With r2SCAN + Landauer transport, we obtain for N at the Σ19 (116)[1-10] symmetric tilt grain boundary in bcc W (interstitial, 3.23 solute atoms per nm²) (remark: this method missed its lab check on pure metals' clean boundaries; the functionals differ widely on the added resistance; may not be converged) a change in specific resistance relative to the clean grain boundary of -0.12 fΩ m², a RA product of 1.18 fΩ m², an electron reflection coefficient R (mean) of 51.0 % and a Landauer conductance divided by cross-sectional area of 0.4305 ×10¹⁵ S/m².